Relaxed structures from a DFT study of an In vacancy near the interface of HfO2 on In-terminated InAs(001)

They can include metastable forms and reference structures, such as a clean host or a free molecule. Learned potentials proposed many of the starting structures, and made any amorphous part.

A periodic cell (As40H2Hf42In47O95, net moment 1 μB), relaxed in r2SCAN:
226
Lattice="12.2171 0 0 0 12.2171 0 -0.5656 0.4822 28.2393" pbc="T T T"
O 2.976 3.514 0.057
In 11.95 2.669 0.203
In 6.127 3.295 0.31
In 8.652 6.967 0.391
In 9.318 11.889 0.461
In 2.847 0.136 0.662
In 2.699 6.735 0.837
As 1.774 4.228 1.19
As 10.673 8.048 1.621
As 4.603 1.72 1.801
As 7.472 5.005 1.762
As 7.388 10.769 1.777
As 10.314 1.637 1.881
As 4.53 8.14 1.931
As 1.366 10.745 2.077
In 9.042 9.294 3.328
In 6.081 0.193 3.375
In 11.999 0.174 3.368
In 2.981 3.202 3.355
In 9.02 3.456 3.436
In 5.895 6.389 3.379
In 2.874 9.299 3.672
As 10.777 5.054 4.558
As 1.159 7.569 4.638
As 1.347 1.743 4.837
As 7.508 1.799 4.876
As 4.368 4.836 4.878
As 7.509 7.825 4.894
As 10.491 10.862 4.899
As 4.482 10.97 4.93
In 11.985 3.393 6.242
In 9.124 6.215 6.267
In 2.748 6.385 6.346
In -0.092 9.229 6.263
In 2.868 0.236 6.403
In 9.004 0.214 6.411
In 5.916 3.292 6.386
In 5.995 9.384 6.42
As 10.587 1.759 7.84
As 1.375 10.815 7.844
As 4.372 1.779 7.923
As 1.309 4.802 7.92
As 7.481 4.831 7.854
As 4.404 7.825 7.862
As 10.529 7.811 7.865
As 7.514 10.887 7.975
In 9.023 3.28 9.32
In -0.161 12.347 9.336
In 5.888 0.196 9.395
In 2.834 3.299 9.448
In 5.922 6.325 9.408
In 2.906 9.331 9.428
In 12.024 6.348 9.464
In 9.041 9.28 9.461
As 7.479 1.756 10.799
As 1.292 1.695 10.891
As 10.435 4.827 10.954
As 4.34 4.871 10.98
As 7.44 7.8 11.016
As 1.359 7.862 11.033
As 10.677 10.741 10.952
As 4.442 10.836 10.963
In 8.975 12.294 12.158
In 6.003 3.337 12.306
In 11.938 3.217 12.371
In 2.838 12.377 12.362
In 8.938 6.294 12.597
In 2.812 6.353 12.624
In 5.971 9.352 12.585
In -0.002 9.376 12.744
As 4.502 1.702 13.665
As 10.238 1.707 13.733
As 7.729 10.84 13.911
As 1.252 4.613 14.016
As 7.345 4.712 14.138
As 10.587 7.682 14.169
As 4.311 7.964 14.179
As 1.529 11.078 14.234
In 5.995 12.372 15.112
In 3.086 3.179 15.239
In 11.83 0.43 15.3
In 8.529 2.741 15.491
In 11.529 5.558 15.516
In 5.588 6.1 15.505
In 9.382 9.485 15.656
In 3.233 9.726 15.939
O 11.07 10.8 16.036
O 10.086 4.144 16.135
O 3.912 4.912 16.102
O 5.161 10.817 16.221
O 6.676 1.709 16.45
O 2.747 1.732 16.636
O -0.142 1.993 16.794
H 8.236 9.318 16.938
O 9.414 1.707 17.186
O 1.572 9.251 17.308
O 10.91 8.342 17.598
O 11.79 5.359 17.707
O 5.613 6.341 17.67
O 8.428 6.522 17.661
Hf -0.271 10.099 17.723
Hf 10.712 3.222 17.827
O 4.128 9.054 17.817
Hf 1.457 1.688 18.034
Hf 3.871 5.302 18.105
Hf 5.683 10.362 18.167
Hf 5.832 1.819 18.272
O 4.703 3.378 18.348
O 0.799 11.935 18.29
Hf 10.236 6.708 18.497
O 7.531 11.394 18.518
O 4.903 12.286 18.496
O 2.284 3.922 18.593
O 10.123 10.898 18.609
O 2.281 6.539 18.705
Hf 9.078 0.494 18.791
Hf 7.079 6.802 19.006
O 6.909 8.879 18.991
Hf 2.575 8.665 19.081
O 0.11 3.078 19.211
O 9.736 4.584 19.16
O 7.543 2.021 19.274
Hf 0.762 5.156 19.457
O 10.025 2.115 19.648
O 2.589 1.284 19.697
O 0.465 9.605 19.672
Hf 8.642 9.955 19.705
O 2.899 10.579 19.767
O 9.015 7.763 19.866
O 11.743 6.852 19.985
O 4.353 5.125 20.105
O 7.216 5.068 20.097
O 4.32 7.891 20.194
O 5.334 10.447 20.235
Hf 3.471 3.228 20.258
Hf 8.454 3.498 20.321
O 5.035 1.889 20.443
Hf 1.217 11.495 20.387
Hf 4.231 12.117 20.455
O 11.724 12.52 20.569
O 8.99 11.842 20.736
O 2.123 4.931 21.037
Hf 11.53 2.37 21.103
O 1.821 7.84 21.143
O 10.214 9.533 21.227
Hf -0.072 8.407 21.262
O -0.31 4.527 21.382
Hf 3.451 6.517 21.471
O 6.854 7.298 21.475
Hf 5.595 8.903 21.491
O 7.665 9.759 21.682
O 1.228 2.533 21.849
O 2.642 12.164 21.833
O 5.793 12.325 21.899
O 9.705 3.222 21.989
O 6.954 3.287 22.039
Hf 8.856 7.955 22.004
O 8.845 5.847 22.066
Hf 10.563 11.503 22.071
O 0.391 10.451 22.164
O 3.734 2.93 22.307
Hf 6.872 5.3 22.346
Hf 5.508 1.946 22.59
O 4.983 5.645 22.603
O 10.832 7.445 22.644
O 11.192 1.158 22.709
Hf 10.546 5.098 22.79
O 4.166 8.103 22.762
Hf 1.399 4.463 22.913
Hf 7.158 11.39 23.132
Hf 2.327 1.444 23.209
O 5.604 10.078 23.247
O 2.754 5.817 23.418
O 9.035 12.251 23.392
O 0.06 5.654 23.81
Hf 9.815 1.945 23.95
O 8.581 8.048 23.966
O 10.825 10.589 24.037
O 4.087 1.046 24.09
O 6.712 1.053 24.069
O 11.093 3.514 24.102
Hf 0.718 10.57 24.343
O 1.034 12.628 24.335
O 1.9 3.157 24.365
O 6.798 5.292 24.389
Hf 4.247 9.227 24.544
Hf 4.532 6.082 24.558
O 9.81 5.735 24.674
O 0.39 8.57 24.689
O 2.734 10.556 24.701
Hf 10.579 7.835 24.797
O 8.385 3.025 24.881
O 7.756 10.537 24.943
O 5.742 7.772 25.048
O 3.201 7.62 25.302
O 10.616 0.94 25.5
Hf 11.554 4.814 25.699
Hf 7.454 8.589 25.697
Hf 9.607 11.188 25.654
O 4.142 4.588 25.818
Hf 7.019 1.791 25.935
Hf 8.257 4.878 25.887
O 9.671 9.119 26.035
O 5.047 10.423 26.031
Hf 3.92 12.222 25.974
O 1.343 5.332 26.106
Hf 1.337 7.362 26.111
Hf 0.313 0.991 26.243
O 11.512 6.825 26.249
Hf 2.439 3.628 26.32
O 0.203 11.102 26.286
O 2.425 1.442 26.52
O 0.215 3.098 26.511
O 8.229 0.463 26.64
O 8.073 6.761 26.603
O 5.294 1.221 26.662
O 6.965 3.597 26.995
O 10.012 4.332 26.957
H 2.812 6.687 27.493
O 6.907 8.928 27.625
O 0.996 8.501 27.727
O 10.09 11.158 27.672
O 3.482 11.475 27.825
O 0.258 1.159 28.224
In -0.332 10.125 28.199
In 5.17 10.115 28.214

A periodic cell (As40H2Hf42In47O95, charge +1), relaxed in r2SCAN:
226
Lattice="12.2171 0 0 0 12.2171 0 -0.5656 0.4822 28.2393" pbc="T T T"
O 0.82 0.686 0.008
O 2.989 3.506 0.063
In 11.947 2.673 0.199
In 6.108 3.319 0.284
In 8.754 7.015 0.385
In 9.301 11.897 0.456
In 2.853 0.135 0.636
In 2.704 6.739 0.834
As 1.782 4.227 1.183
As 7.484 5.032 1.72
As 4.611 1.715 1.793
As 10.789 7.895 1.752
As 7.393 10.766 1.795
As 10.313 1.638 1.88
As 4.534 8.147 1.932
As 1.352 10.741 2.049
In 2.989 3.204 3.339
In 9.107 9.271 3.273
In 6.078 0.198 3.381
In 11.992 0.163 3.353
In 8.993 3.475 3.381
In 5.922 6.399 3.357
In 2.873 9.324 3.651
As 10.78 5.044 4.519
As 1.17 7.572 4.615
As 1.351 1.742 4.811
As 7.514 1.813 4.863
As 4.382 4.844 4.852
As 7.529 7.85 4.872
As 10.489 10.862 4.894
As 4.478 10.979 4.934
In 12.008 3.388 6.242
In 9.141 6.218 6.24
In 2.781 6.391 6.34
In -0.078 9.232 6.25
In 2.866 0.248 6.41
In 9.001 0.22 6.404
In 5.921 3.302 6.382
In 6.006 9.389 6.408
As 10.585 1.773 7.824
As 7.488 4.845 7.838
As 10.534 7.817 7.849
As 1.373 10.826 7.84
As 4.37 1.798 7.915
As 1.312 4.823 7.897
As 4.41 7.84 7.857
As 7.511 10.9 7.968
In 9.032 3.292 9.326
In -0.161 12.355 9.343
In 5.889 0.206 9.402
In 5.93 6.331 9.41
In 2.907 9.338 9.434
In 2.841 3.31 9.46
In 12.024 6.358 9.47
In 9.043 9.282 9.455
As 7.473 1.775 10.796
As 1.287 1.712 10.886
As 10.663 10.755 10.946
As 10.433 4.841 10.953
As 4.334 4.892 10.978
As 7.437 7.815 11.011
As 1.353 7.876 11.031
As 4.439 10.849 10.96
In 8.95 12.288 12.179
In 5.997 3.348 12.317
In 11.933 3.224 12.385
In 2.837 12.386 12.374
In 8.926 6.302 12.604
In 2.806 6.369 12.641
In 5.981 9.374 12.599
In -0.009 9.395 12.752
As 4.506 1.707 13.669
As 10.227 1.713 13.729
As 7.747 10.821 13.942
As 1.258 4.615 14.018
As 7.342 4.722 14.141
As 10.595 7.675 14.16
As 4.313 7.979 14.178
As 1.519 11.09 14.235
In 6.006 12.368 15.118
In 11.812 0.442 15.314
In 3.096 3.184 15.254
In 8.524 2.74 15.503
In 11.531 5.552 15.522
In 5.587 6.114 15.518
In 9.441 9.409 15.756
In 3.233 9.73 15.952
O 11.084 10.801 16.041
O 10.082 4.145 16.134
O 3.912 4.924 16.104
O 5.153 10.823 16.222
O 6.677 1.715 16.447
O 2.744 1.733 16.638
O -0.141 1.999 16.795
H 8.168 9.329 16.916
O 9.419 1.706 17.187
O 1.573 9.253 17.312
O 10.875 8.361 17.565
O 11.788 5.365 17.704
O 5.613 6.347 17.674
O 8.427 6.533 17.659
Hf -0.255 10.12 17.738
Hf 10.71 3.227 17.834
O 4.13 9.054 17.821
Hf 1.456 1.693 18.04
Hf 3.871 5.306 18.113
Hf 5.685 10.366 18.174
Hf 5.833 1.823 18.277
O 4.703 3.381 18.345
O 0.795 11.937 18.29
Hf 10.234 6.714 18.498
O 7.53 11.399 18.524
O 4.904 12.29 18.497
O 2.284 3.925 18.596
O 10.119 10.896 18.609
O 2.281 6.541 18.707
Hf 9.079 0.497 18.797
Hf 7.081 6.807 19.013
O 6.91 8.883 19.001
Hf 2.58 8.665 19.092
O 0.11 3.082 19.212
O 9.735 4.594 19.158
O 7.545 2.028 19.274
Hf 0.763 5.162 19.462
O 10.025 2.122 19.648
O 2.588 1.287 19.701
O 0.464 9.605 19.678
Hf 8.639 9.96 19.718
O 2.895 10.584 19.766
O 9.015 7.765 19.869
O 11.744 6.864 19.976
O 4.354 5.126 20.109
O 7.217 5.074 20.101
O 4.319 7.893 20.2
O 5.332 10.448 20.237
Hf 3.47 3.229 20.263
Hf 8.454 3.504 20.325
O 5.038 1.892 20.442
Hf 1.218 11.494 20.405
Hf 4.231 12.12 20.457
O 11.726 12.523 20.569
O 8.993 11.846 20.739
O 2.124 4.933 21.042
Hf 11.531 2.37 21.108
O 1.822 7.839 21.148
O 10.214 9.534 21.232
Hf -0.07 8.41 21.272
O -0.308 4.532 21.381
Hf 3.454 6.517 21.482
O 6.855 7.301 21.482
Hf 5.596 8.906 21.498
O 7.666 9.763 21.689
O 2.643 12.163 21.84
O 1.227 2.533 21.856
O 5.791 12.326 21.903
O 9.708 3.223 21.991
O 6.955 3.29 22.041
Hf 8.858 7.955 22.011
O 8.846 5.848 22.07
Hf 10.564 11.505 22.078
O 0.394 10.452 22.169
O 3.733 2.925 22.309
Hf 6.875 5.302 22.354
Hf 5.509 1.948 22.592
O 4.986 5.644 22.613
O 10.835 7.442 22.646
O 11.195 1.157 22.713
Hf 10.55 5.099 22.792
O 4.168 8.104 22.769
Hf 1.402 4.461 22.918
Hf 7.157 11.393 23.14
Hf 2.323 1.439 23.218
O 5.604 10.078 23.254
O 2.758 5.812 23.427
O 9.036 12.254 23.397
O 0.064 5.653 23.816
Hf 9.817 1.947 23.953
O 8.587 8.05 23.974
O 10.826 10.588 24.036
O 4.084 1.044 24.097
O 6.71 1.057 24.071
O 11.102 3.513 24.1
O 1.907 3.155 24.37
O 6.799 5.297 24.399
Hf 0.713 10.566 24.364
O 1.035 12.625 24.357
Hf 4.536 6.075 24.571
Hf 4.247 9.223 24.551
O 9.814 5.73 24.677
O 0.392 8.563 24.692
O 2.734 10.551 24.72
Hf 10.582 7.829 24.803
O 8.39 3.031 24.885
O 7.763 10.534 24.946
O 5.742 7.77 25.064
O 3.204 7.614 25.31
O 10.612 0.941 25.508
Hf 11.56 4.807 25.7
Hf 7.458 8.59 25.701
Hf 9.61 11.189 25.655
O 4.147 4.581 25.838
Hf 7.017 1.801 25.935
Hf 8.262 4.885 25.892
O 9.688 9.121 26.046
O 5.059 10.422 26.034
Hf 3.927 12.217 25.976
O 1.346 5.324 26.118
Hf 1.338 7.356 26.112
Hf 0.301 0.968 26.264
Hf 2.437 3.616 26.322
O 11.514 6.818 26.254
O 0.172 11.085 26.301
O 2.421 1.424 26.545
O 0.218 3.088 26.512
O 8.22 0.469 26.64
O 8.096 6.772 26.61
O 5.29 1.234 26.664
O 6.967 3.604 26.996
O 10.019 4.328 26.965
H 2.824 6.681 27.5
O 6.948 8.946 27.637
O 0.993 8.491 27.731
O 10.071 11.168 27.678
O 3.508 11.47 27.836
In -0.427 10.039 28.224
In 5.192 10.112 28.211

A periodic cell (As40H2Hf42In47O95, charge +1), relaxed in r2SCAN:
226
Lattice="12.2171 0 0 0 12.2171 0 -0.5656 0.4822 28.2393" pbc="T T T"
In 11.683 3.086 0.312
In 5.928 3.273 0.273
In 8.598 7.191 0.512
In 9.24 11.829 0.47
In 3.175 5.809 0.698
In 2.844 12.113 0.903
As 7.546 4.828 1.697
As 7.239 10.785 1.749
As 4.636 7.73 1.766
As 10.466 1.462 1.879
As 4.488 1.646 1.898
As 1.155 4.604 1.936
As 1.319 10.457 2.243
In 8.807 8.958 2.92
In 8.957 3.201 3.249
As 11.999 6.19 3.319
In 5.943 0.098 3.438
In 2.858 3.071 3.4
In 6.027 6.159 3.391
In 3.011 8.919 3.441
In 12.025 12.176 3.483
As 10.337 10.523 4.659
As 10.683 4.644 4.786
As 1.377 1.516 4.913
As 7.533 1.632 4.878
As 4.415 4.63 4.851
As 1.316 7.395 4.878
As 7.547 7.685 4.881
As 4.45 10.658 4.896
In 11.967 9.137 6.248
In 8.997 12.155 6.313
In -0.092 3.077 6.429
In 5.943 3.109 6.39
In 9.084 6.159 6.357
In 6.021 9.206 6.428
In 2.916 12.185 6.406
In 2.91 6.02 6.493
As 10.528 1.509 7.828
As 1.342 10.617 7.817
As 4.382 1.59 7.9
As 7.484 4.671 7.862
As 4.421 7.677 7.891
As 10.548 7.674 7.924
As 1.319 4.625 8.034
As 7.515 10.726 7.976
In 9.029 3.114 9.326
In -0.161 12.176 9.348
In 5.95 6.191 9.445
In 2.894 9.179 9.444
In 5.912 12.281 9.407
In 2.886 3.102 9.5
In -0.173 6.23 9.547
In 9.038 9.163 9.508
As 7.48 1.63 10.819
As 1.284 1.544 10.893
As 4.436 10.716 10.946
As 10.425 4.696 10.951
As 4.346 4.751 10.987
As 7.436 7.695 11.041
As 10.672 10.626 10.986
As 1.361 7.764 11.078
In 8.973 12.183 12.208
In 6.016 3.239 12.318
In 11.955 3.111 12.374
In 2.86 12.269 12.374
In 8.952 6.2 12.613
In 5.981 9.288 12.609
In 2.834 6.259 12.655
In 0.004 9.306 12.795
As 4.505 1.623 13.666
As 10.226 1.651 13.732
As 1.259 4.527 14.007
As 7.741 10.737 13.962
As 7.333 4.658 14.128
As 10.585 7.619 14.175
As 4.301 7.923 14.182
As 1.522 11.037 14.25
In 6.033 12.334 15.122
In 3.124 3.143 15.239
In 11.831 0.433 15.328
In 8.536 2.729 15.492
In 11.553 5.519 15.508
In 5.608 6.084 15.505
In 9.45 9.374 15.782
In 3.235 9.72 15.951
O 11.09 10.783 16.015
O 10.082 4.146 16.121
O 3.919 4.902 16.071
O 5.14 10.824 16.234
O 6.676 1.7 16.442
O 2.752 1.719 16.641
O -0.139 2.025 16.792
H 8.189 9.319 16.956
O 9.425 1.73 17.174
O 1.563 9.268 17.312
O 8.411 6.556 17.641
O 10.869 8.379 17.553
O 11.783 5.382 17.688
O 5.606 6.357 17.652
Hf -0.26 10.141 17.731
Hf 10.707 3.252 17.836
O 4.114 9.078 17.826
Hf 1.456 1.728 18.033
Hf 3.856 5.319 18.076
Hf 5.656 10.4 18.193
Hf 5.823 1.842 18.269
O 4.688 3.395 18.323
O 0.791 11.967 18.272
Hf 10.219 6.732 18.483
O 7.51 11.426 18.48
O 4.881 12.324 18.518
O 2.27 3.944 18.565
O 10.104 10.924 18.567
O 2.282 6.568 18.705
Hf 9.056 0.524 18.771
Hf 7.068 6.836 19
O 6.883 8.912 19.004
Hf 2.56 8.711 19.099
O 0.099 3.127 19.222
O 9.73 4.625 19.151
O 7.534 2.066 19.263
Hf 0.758 5.2 19.451
O 10.007 2.155 19.646
O 2.567 1.32 19.709
O 0.462 9.649 19.665
Hf 8.627 9.984 19.687
O 8.998 7.784 19.846
O 2.894 10.625 19.788
O 11.741 6.901 19.951
O 7.213 5.102 20.089
O 4.345 5.156 20.062
O 4.314 7.958 20.201
Hf 3.458 3.267 20.251
Hf 8.453 3.532 20.324
O 5.337 10.507 20.263
Hf 1.21 11.556 20.388
O 11.716 0.372 20.545
O 5.027 1.943 20.453
Hf 4.228 12.17 20.489
O 8.969 11.866 20.673
O 2.122 4.947 21.007
Hf 11.526 2.413 21.113
O 1.811 7.887 21.119
O 10.208 9.561 21.173
Hf -0.091 8.446 21.251
O -0.312 4.597 21.417
Hf 3.442 6.554 21.425
O 6.86 7.337 21.461
Hf 5.604 8.948 21.507
O 7.666 9.803 21.697
O 1.213 2.588 21.864
O 2.623 12.229 21.859
O 5.778 12.404 21.945
O 9.715 3.271 22.003
Hf 8.856 7.999 21.995
Hf 10.506 11.565 22.029
O 6.972 3.331 22.056
O 8.856 5.88 22.057
O 0.364 10.515 22.119
O 3.713 2.975 22.316
Hf 6.88 5.354 22.325
O 4.976 5.655 22.536
Hf 5.502 2.02 22.621
O 10.827 7.462 22.623
O 11.194 1.196 22.718
Hf 10.539 5.143 22.834
O 4.21 8.088 22.793
Hf 1.386 4.528 22.908
Hf 2.317 1.52 23.226
O 5.558 10.146 23.226
Hf 7.137 11.453 23.199
O 2.708 5.925 23.337
O 8.972 12.388 23.268
Hf 9.779 2.007 23.932
O 0.062 5.688 23.878
O 10.697 10.6 23.903
O 8.571 8.075 23.957
O 4.077 1.12 24.125
O 6.684 1.128 24.141
O 11.081 3.559 24.168
Hf 0.638 10.619 24.247
O 1.054 0.478 24.373
O 1.81 3.243 24.411
O 6.841 5.439 24.364
Hf 4.506 6.254 24.435
Hf 4.2 9.343 24.549
O 0.334 8.624 24.598
O 9.804 5.787 24.716
O 2.618 10.564 24.682
Hf 10.568 7.88 24.787
O 8.401 3.11 24.953
O 7.799 10.609 24.952
O 5.728 7.902 25.073
O 3.161 7.711 25.265
O 10.58 1.047 25.496
O 4.138 4.626 25.475
Hf 11.578 4.864 25.745
Hf 7.479 8.663 25.689
Hf 9.73 11.232 25.708
Hf 8.178 5.011 25.898
Hf 7.049 1.88 25.982
O 9.671 9.148 26.03
O 4.986 10.584 25.99
O -0.203 11.176 26.017
Hf 3.917 12.423 26.032
Hf 1.284 7.539 26.132
Hf 0.33 1.145 26.194
Hf 2.57 3.784 26.314
O 1.331 5.377 26.301
O 11.515 6.88 26.251
O 2.449 1.648 26.494
O 8.245 0.52 26.683
O 8.055 6.864 26.72
O 5.29 1.381 26.765
O 0.121 3.131 26.824
O 6.88 3.716 26.977
O 9.984 4.52 27.043
H 2.774 7.067 27.395
O 0.965 8.843 27.496
O 6.876 9.069 27.589
O 10.056 11.094 27.773
O 3.454 11.5 27.832
O 0.476 0.491 28.03
O 3.382 4.418 28.11
In 5.097 10.12 28.139
In -0.129 10.509 28.057

A periodic cell (As40H2Hf42In47O95, net moment 1 μB), relaxed in r2SCAN:
226
Lattice="12.2171 0 0 0 12.2171 0 -0.5656 0.4822 28.2393" pbc="T T T"
In 11.685 3.093 0.32
In 5.931 3.26 0.292
In 8.621 7.177 0.495
In 9.225 11.819 0.483
In 3.186 5.803 0.707
In 2.837 12.085 0.93
As 7.557 4.827 1.685
As 4.648 7.726 1.764
As 7.254 10.75 1.774
As 10.467 1.458 1.878
As 4.479 1.631 1.901
As 1.157 4.608 1.935
As 1.296 10.437 2.257
In 8.966 8.945 2.888
In 8.95 3.196 3.25
As 11.987 6.199 3.318
In 5.949 0.088 3.434
In 2.863 3.072 3.4
In 6.059 6.174 3.396
In 3.014 8.911 3.441
In 12.028 12.188 3.497
As 10.351 10.552 4.694
As 4.425 4.64 4.84
As 10.677 4.645 4.787
As 1.381 1.527 4.922
As 7.53 1.626 4.883
As 1.311 7.398 4.879
As 7.583 7.724 4.854
As 4.448 10.655 4.895
In 9.071 6.17 6.346
In 11.976 9.15 6.258
In 9.007 12.174 6.331
In -0.094 3.093 6.434
In 5.943 3.113 6.382
In 6.036 9.206 6.415
In 2.92 12.187 6.407
In 2.915 6.024 6.486
As 10.533 1.528 7.843
As 1.349 10.626 7.83
As 4.388 1.594 7.902
As 7.483 4.675 7.86
As 4.425 7.686 7.883
As 10.547 7.675 7.923
As 1.331 4.631 8.038
As 7.514 10.733 7.979
In 9.034 3.131 9.329
In 5.949 6.195 9.437
In 2.902 9.184 9.444
In -0.159 12.186 9.352
In 5.913 12.282 9.409
In 2.893 3.104 9.502
In -0.17 6.236 9.542
In 9.037 9.167 9.502
As 7.482 1.638 10.818
As 1.289 1.549 10.9
As 10.428 4.707 10.957
As 4.352 4.755 10.989
As 7.437 7.697 11.04
As 10.673 10.629 10.984
As 4.44 10.72 10.953
As 1.364 7.769 11.08
In 8.982 12.193 12.202
In 6.024 3.246 12.321
In 11.958 3.119 12.372
In 2.863 12.272 12.377
In 8.954 6.209 12.614
In 5.981 9.283 12.606
In 2.837 6.26 12.652
In 0.005 9.312 12.792
As 4.507 1.631 13.667
As 10.231 1.658 13.735
As 1.257 4.535 14.011
As 7.736 10.75 13.954
As 7.337 4.665 14.136
As 10.585 7.63 14.179
As 4.301 7.925 14.186
As 1.526 11.039 14.255
In 6.029 12.341 15.125
In 3.118 3.144 15.236
In 11.838 0.435 15.322
In 8.534 2.73 15.491
In 11.549 5.525 15.509
In 5.603 6.083 15.506
In 9.429 9.408 15.745
In 3.235 9.72 15.949
O 11.085 10.791 16.017
O 10.079 4.148 16.126
O 3.914 4.9 16.077
O 5.145 10.825 16.237
O 6.671 1.699 16.452
O 2.751 1.721 16.643
O -0.14 2.026 16.794
H 8.224 9.323 16.977
O 9.423 1.73 17.174
O 1.56 9.266 17.312
O 8.41 6.551 17.642
O 10.881 8.374 17.564
O 11.781 5.378 17.694
O 5.601 6.357 17.657
Hf -0.267 10.134 17.727
Hf 10.706 3.25 17.835
O 4.11 9.079 17.827
Hf 1.454 1.725 18.034
Hf 3.853 5.318 18.079
Hf 5.652 10.4 18.194
Hf 5.818 1.842 18.274
O 4.685 3.395 18.328
O 0.793 11.966 18.274
Hf 10.218 6.732 18.482
O 7.507 11.424 18.477
O 4.876 12.323 18.521
O 2.267 3.944 18.569
O 10.104 10.925 18.567
O 2.279 6.568 18.707
Hf 9.054 0.522 18.769
Hf 7.066 6.833 19
O 6.878 8.91 19.002
Hf 2.555 8.711 19.097
O 0.097 3.124 19.223
O 9.728 4.622 19.154
O 7.531 2.062 19.267
Hf 0.753 5.198 19.453
O 10.004 2.152 19.646
O 2.567 1.32 19.709
O 0.459 9.649 19.664
Hf 8.625 9.981 19.68
O 8.995 7.783 19.842
O 2.891 10.623 19.791
O 11.738 6.898 19.954
O 7.208 5.097 20.085
O 4.342 5.155 20.065
O 4.311 7.958 20.199
Hf 3.454 3.266 20.255
Hf 8.451 3.53 20.324
O 5.334 10.507 20.265
Hf 1.206 11.553 20.387
O 11.713 0.37 20.541
O 5.023 1.942 20.456
Hf 4.223 12.169 20.493
O 8.965 11.862 20.667
O 2.119 4.947 21.009
Hf 11.525 2.411 21.112
O 1.807 7.888 21.119
O 10.205 9.56 21.171
Hf -0.095 8.447 21.252
O -0.314 4.594 21.414
Hf 3.438 6.555 21.424
O 6.857 7.334 21.456
Hf 5.602 8.947 21.506
O 7.663 9.8 21.691
O 1.214 2.586 21.86
O 2.617 12.229 21.858
O 5.771 12.402 21.947
O 9.714 3.268 22
Hf 8.853 7.997 21.991
Hf 10.502 11.565 22.026
O 6.967 3.328 22.055
O 8.851 5.876 22.051
O 0.36 10.512 22.118
O 3.71 2.976 22.319
Hf 6.875 5.35 22.324
O 4.972 5.657 22.534
Hf 5.497 2.017 22.626
O 10.823 7.458 22.619
O 11.197 1.193 22.715
Hf 10.535 5.14 22.831
O 4.204 8.089 22.79
Hf 1.383 4.526 22.909
Hf 2.311 1.518 23.232
O 5.558 10.142 23.226
Hf 7.134 11.454 23.202
O 8.963 12.398 23.248
O 2.703 5.926 23.334
Hf 9.782 2.002 23.931
O 0.058 5.687 23.873
O 8.57 8.075 23.949
O 10.692 10.613 23.9
O 4.072 1.115 24.123
O 6.678 1.122 24.143
O 11.084 3.555 24.161
Hf 0.628 10.616 24.25
O 1.048 0.473 24.375
O 1.806 3.241 24.407
O 6.836 5.429 24.357
Hf 4.499 6.251 24.434
Hf 4.196 9.342 24.55
O 0.323 8.619 24.594
O 9.803 5.778 24.707
O 2.61 10.557 24.678
Hf 10.56 7.869 24.787
O 8.399 3.102 24.94
O 7.802 10.611 24.946
O 5.721 7.896 25.068
O 3.154 7.709 25.263
O 10.579 1.043 25.496
O 4.132 4.622 25.468
Hf 11.576 4.856 25.742
Hf 7.473 8.659 25.686
Hf 9.727 11.231 25.719
Hf 8.173 5.002 25.896
Hf 7.05 1.876 25.985
O 9.671 9.146 26.024
O 4.984 10.581 25.989
O -0.21 11.17 26.021
Hf 3.914 12.418 26.039
Hf 1.278 7.534 26.133
Hf 0.331 1.139 26.202
Hf 2.569 3.781 26.318
O 1.327 5.371 26.294
O 11.51 6.871 26.251
O 2.445 1.646 26.483
O 8.245 0.516 26.685
O 8.054 6.862 26.68
O 5.29 1.374 26.761
O 0.118 3.125 26.822
O 6.884 3.712 26.969
O 9.982 4.514 27.036
H 2.756 7.06 27.398
O 0.955 8.843 27.489
O 6.888 9.073 27.577
O 10.05 11.093 27.774
O 3.453 11.5 27.835
O 0.482 12.694 28.03
O 3.381 4.413 28.107
In -0.14 10.503 28.067
In 5.115 10.129 28.152
